Calculated properties

With rev-vdW-DF2//r²SCAN+rVV10, we obtain for the etch step *NH2 + *NH → *N + NH3(g) (NH3 forming from NH2 and a neighbouring NH; once the site has reacted with 3 HCl) on GaN(10-10) (clean surface) (cell area 0.99 nm²) (remark: not checked against measurements; the initial surface may have a lower form) a reaction barrier height of 3.01 eV and an E(TS) − E(adsorbed products) of 0.57 eV.
With scalar-relativistic LDA, we obtain for an isolated C⁰–Br⁰ atom pair (zero of energy at infinitely separated atoms, lowest electronic state obtained) (remark: not checked against measurements) an interaction energy at a separation of 0.4 Å of 870.5 eV, an interaction energy at a separation of 0.45 Å of 625.3 eV, an interaction energy at a separation of 0.5 Å of 459.7 eV, an interaction energy at a separation of 0.6 Å of 264.8 eV, an interaction energy at a separation of 0.7 Å of 162.6 eV and an interaction energy at a separation of 0.8 Å of 100.9 eV.
Calculations on rutile TiO2 with 1 Mg_Ti and 1 V_O per 8-f.u. cell (pseudomorphic (101) film on MoO2, lowest-energy arrangement identified, space group P1, parent rutile axes, single-domain constant-strain response at 0 K) with DFT-LDA (remark: the same calculation in r2SCAN+rVV10 missed its lab check; for one orientation of the dopants; the cell is polar, so this may be a frozen ferroelectric's response; undoped rutile TiO2 comes out much too soft) yield a secant permittivity along the film normal between ±1 MV/cm of 92.3, an electric-field-induced polarisation at 1 MV/cm along the stiffer of the two film-normal directions of 7.83 μC/cm² and an energy density ∫E dP on charging to 1 MV/cm in the stiffer of the two out-of-plane directions of 3.71 J/cm³.
With CCSD(T)//PBE0-D3(BJ), we obtain for the gas-phase reaction BiEt3 + H2O → BiEt2(OH) + C2H6 (remark: not checked against measurements) a ΔH(298 K) of reaction of -29.8 kJ/mol.
Calculations on a surface Zn atom (bonded to H and 3 O; 1.1 Å below the adsorbate-free surface's top heavy atom) beside intact adsorbed SiH2I2 on bare non-crystalline InGaZnO4 (0.86 nm⁻² coverage) with r²SCAN ΔSCF on r²SCAN+rVV10 geometries (remark: its lab check passed, but had no case like this; one small patch, and a learned potential made the glass; its calibration, in a metal, may not carry over; at best metastable, as a reacted form is lower) yield a BE(Zn 2p3/2) relative to E_vac of the surface prior to adsorption (single-line experimental calibration) of 1028.43 eV.
Calculations on dissociative electron attachment to gas-phase ZnCl(OCH2CF3) yielding Cl⁻ and Zn(OCH2CF3) with ωB97M-V//ωB97X-D3(BJ) (remark: not checked against measurements) yield a reaction threshold energy from thermochemistry at 0 K of 0.89 eV.
Calculations on [WO3(C6H4O2)(H2O)]2− in water (distorted octahedral, singlet, ligand bound by 2 phenolic O; ligand, in any protonation state: catecholate) with ωB97M-V/SMD//B3LYP-D4 with no outer waters yield a Wiberg bond order from W to the ligand's phenolic O of 0.44, a Wiberg bond order, W–oxo (minimum) of 1.38, a largest W=O Wiberg bond index of 1.46 and a Wiberg bond index for W–O(aqua) of 0.13.
With r²SCAN+rVV10, we obtain for Ta adatom on a free-standing 1H-MoS2 monolayer with a nearest-neighbour S divacancy in the top layer (as adsorbed, incident from above) (remark: this method missed its lab check) a height above the mid-plane of the sheet of 1.86 angstrom.
Calculations on a t-Hf0.5Zr0.5O2 (101) slab in vacuum (P42/nmc, 5 cation layers) (orientation given in the axes of a 3.6 × 3.6 × 5.2 Å cell, Hf planes alternating with Zr planes, 3 NH3 per surface, in-plane cell area 45 Å²) with one-shot HSE06 on r²SCAN+rVV10 orbitals and geometries (remark: this method missed its lab check; it may have no barrier to the lower form; some molecules are loosely bound and turn easily; sensitive to the arrangement of H; only metastable; the k-mesh can miss a band edge) yield an ionization energy from the bulk VBM at the surface with the higher vacuum level of 6.70 eV and an ionisation energy I from bulk E_v at the face with lower E_vac of 6.34 eV.
Calculations on a B interstitial defect (B_i) in fcc copper (in the lowest-energy configuration along its migration path) with GGA-PBEsol (remark: this method missed its lab check) yield a trace of the relaxation volume tensor of 9.7 Å3.
Calculations on a Si atom (in ClH2Si; bonded to 2 H and Cl, and to 3 Mo of the surface) of the adsorbed product of the step SiH2Cl2 → SiH2Cl* + Cl* on bare Mo(110) (coverage 0.89 per nm²) with r²SCAN ΔSCF on r²SCAN+rVV10 geometries (remark: its lab check passed, but had no case like this; the product may have lower forms) yield an E_B(Si 2p3/2) (E_F = 0, calibrated to one experimental line) of 100.36 eV.
With r²SCAN-D4//ωB97X-D3(BJ), we obtain for the gas-phase ion-pair formation e⁻ + CF3CH2CF3 → CF3CH2⁺ (rearranged) + CF3⁻ + e⁻ (parent molecule: 1,1,1,3,3,3-hexafluoropropane) (remark: not checked against measurements) a reaction threshold energy from thermochemistry at 0 K of 11.35 eV.
Calculations on the unimolecular decomposition CuCl(OH)⁻ → OH + CuCl⁻ in vacuum with ωB97M-V//ωB97X-D3(BJ) (remark: not checked against measurements; the double hybrid and the other functionals disagree) yield a reaction energy for dissociation at 0 K of 4.51 eV.
Calculations on the gas-phase dissociation YCl2(OiPr)⁺ → YCl2 + OiPr⁺ (rearranged) with ωB97M-V//ωB97X-D3(BJ) (remark: not checked against measurements) yield a reaction energy for dissociation at 0 K of 1.30 eV.
Calculations on the prereaction complex for gas-phase formation of RhHCl2(CO) from RhCl(CO) and HCl by oxidative addition (OA) (on the triplet surface) with ωB97X-D3(BJ) yield a molar entropy at 298 K and 1 bar referenced to the isolated reactants of -107.2 J/(mol K), a Σq_Hirshfeld (atoms of reactant 1) of -0.05 e and an integrated spin density on the atoms of reactant 1 of 1.93.
With LC-ωPBE-D3(BJ)/SMD//B3LYP-D4 with no outer waters, we obtain for the aqueous conversion of [In(HS)(H2O)5]²⁺ (distorted octahedral, singlet) to [In(HS)(H2O)4]²⁺ (trigonal bipyramidal, singlet) (balanced by liquid water; ligand, in any protonation state: sulfide) (remark: not checked against measurements) a ΔG°(25 °C) of 17.9 kJ/mol.
Calculations on (ethylcyclopentadienyl)(pyrrolyl)ruthenium adsorbed on amorphous HfO2 film surface with an areal OH density of 6.7/nm² (1.19 nm² surface unit cell, gas-phase pressure of 10 Pa) with transition-state theory on HSE06-D3(BJ)//r²SCAN+rVV10 (remark: not checked against measurements; one patch of a glass that a learned potential made) yield a base-10 logarithm of the equilibrium fractional coverage of the intact adsorbate at 250 °C, without reactions of 0.0.
With r²SCAN on HSE06 geometries, we obtain for Ge on Si's site next to Ge on Si's site in α-quartz SiO2 (space group P3221) (charge -1, spin 1/2, about C1 symmetry, nucleus: O with 1 Si at 1.59 Å and 1 Ge at 1.85 Å, 1.85 Å from the atom with the most spin) (remark: this charge is never the stable one; in a test radical the isotropic part was over 25% off the all-electron value) an isotropic ¹⁷O HFCC of -137 MHz and a ¹⁷O anisotropic HFCC A_aniso (A∥ = A_iso + 2A_aniso) of -25.7 MHz.
With r²SCAN+rVV10 on rescaled r²SCAN geometries, we obtain for hafnium nitride (space group Fm-3m) a formation energy per atom of -2.01 eV per atom. In the lab, HfN (Fm-3m) shows a formation enthalpy of -369.4 kJ/mol (NaCl type).
With ωB97M-V//ωB97X-D3(BJ), we obtain for gaseous MoF2 (name: molybdenum difluoride) (remark: not checked against measurements) an IP_vert of 8.83 eV, an adiabatic ionization potential of 8.67 eV and an electron affinity (vertical) of 1.06 eV.
Calculations on a substitutional Cl dopant (Cl_C) in carbon (space group Fd-3m) (charge +1, spin 1, about C2v symmetry, nucleus: Cl with 4 C at 1.69 to 2.03 Å, part of the defect, 2.03 Å from the atom with the most spin) with r²SCAN on HSE06 geometries (remark: the sign means little, as η is near 1) yield a ³⁵Cl nuclear quadrupole coupling constant e²qQ/h of 52.8 MHz.
With DFT-LDA, we obtain for a CuInP2S6-type monolayer of CuInP2S6 in its polar form (the polar form is taken with its dipole pointing up, in an applied vertical field D/ε0, positive upward, atoms held fixed) (remark: not checked against measurements) an area-normalized OOP electronic polarizability over ε_0 (slope of the potential step ΔV vs. applied field) of 5.17 angstrom.
With TASK on r²SCAN geometries, we obtain for Si3Ge (P-4m2) with N on 2.08% of the Si sites (7.5×10²⁰ cm⁻³) (ordered alloy, periodic array of neutral dopants, site beside 4 Si, at the undoped r2SCAN lattice, site symmetry m, no spin-orbit coupling) (remark: not checked against measurements) a conduction-band velocity normalised to the undoped value, after correction for supercell folding, at the energy to which one electron per dopant would fill the band of 0.73, an unfolded conduction-band spectral weight at the Fermi level expected for one electron per dopant of 62 %, a projection of the conduction band onto N atoms at the Fermi energy for one electron per dopant atom of 3.3 % and a conduction-band character from the original atom on the dopant site before substitution, at the one-electron-per-dopant Fermi level of 1.6 %.
Calculations on the Ru(0001) surface carrying 15.9 adsorbed hydrogen atoms per nm², with no termination before adsorption (0.76 nm² supercell) with r²SCAN+rVV10 (remark: from a provisional projection) yield a mean ICOHP per H–Ru bond for H adsorbed in an fcc hollow and coordinated to 3 Ru of -1.60 eV and an average ICOBI(H–Ru) (added H at fcc site, bound to 3 Ru) of 0.23.
Calculations on the gas-phase dissociative ionization e⁻ + MoCl3(PMe3) → MoCl3 + PMe3⁺ + 2 e⁻ with r²SCAN-D4//ωB97X-D3(BJ) (remark: not checked against measurements; a ground state's spin is unsure) yield a reaction threshold energy from thermochemistry at 0 K of 9.03 eV.
With HSE06 on r²SCAN geometries, we obtain for interstitial Ru in amorphous Y2Si2O7 (charge +3, Fermi level at the gap centre, ⟨lowest-energy site⟩ averaged over the simulation cells) (remark: not checked against measurements; a learned potential made the glass) a solution energy with a gas-phase Ru atom as reference of -2.12 eV.
With rev-vdW-DF2, we obtain for isolated tungsten adatom on an unsupported 2H-WTe2 monolayer (remark: the same atoms are lower as another defect; not checked against measurements) a binding energy of the free neutral atom to the sheet (positive if bound) of 1.48 eV.
With r²SCAN on r²SCAN+rVV10 geometries, we obtain for an S atom (bonded to H and C, and to 2 Ru of the surface) of intact adsorbed MeSH on bare, unpassivated (110) RuAl (1.00 nm⁻² coverage) (remark: at best metastable, as a reacted form is lower) a Bader atomic charge q(S) in the electronic ground state of -0.08 e, a Bader charge of S with the core hole (hole charge included) of -0.28 e and an adsorbate's uptake of Bader electrons in response to core ionisation (overstates the charge transfer) of 0.83.
Calculations on the fifth intermediate in the aqueous cleavage of the Si-N bond of Si(NH2)F2-NH2 (a cluster model of silicon nitride) by acid hydrolysis with H3O⁺ (3 further explicit waters, etchant at 1 mol/L, associative path; at this point: adduct) with ωB97M-V/SMD//B3LYP-D4 yield a Si-N WBO (bond to leaving group) of 0.47, an IAO atomic charge at the Si centre of 1.91 e and an IAO charge on the leaving N of -0.76 e.
Calculations on a vacancy of Al in theta-Al2O3 (space group C2/m) (charge 0, spin 3/2, on the Al site with 4 O at a mean 1.77 Å, about C2 symmetry, nucleus: Al with 4 O at 1.75 to 1.79 Å, 3.4 Å from the atom with the most spin, mean of 2 alike) with HSE (remark: the ground state is unsure; the isotropic part lacks core polarization) yield an isotropic component of the aluminum-27 hyperfine interaction of -5.24 MHz and a ²⁷Al dipolar hyperfine coupling b (A_∥ = a_iso + 2b) of -0.23 MHz.
Calculations on the removal of one surface atom as SiBr2(g) on Si(100)-(2×1), with one H on each dimer atom, after replacing 3.4 H per nm² by Br (1.18 nm² cell) with HSE06//r²SCAN+rVV10 (remark: not checked against measurements; an upper bound) yield a lowest removal energy found among the sites, with any ligands supplied by the surface of 5.70 eV.
With HISS + transition-state theory with a kT/h prefactor, we obtain for regular O site near the interface between amorphous In3GaZn2O8 and amorphous Al2O3 on top of it (2.3 Å into the amorphous In3GaZn2O8 from interface 1, total charge +1, reaction: O-H → H on another O, sought towards the channel's middle) (remark: one path at one site in one model; an end point may not be fully relaxed; the reactants have a lower arrangement; not checked against measurements) an order of magnitude, log10(k/s⁻¹), of the forward rate with zero-point vibrational energy correction at 125 °C of 10.9 and an order of magnitude, log10(k/s⁻¹), of the forward rate with zero-point vibrational energy correction at 400 °C of 11.9.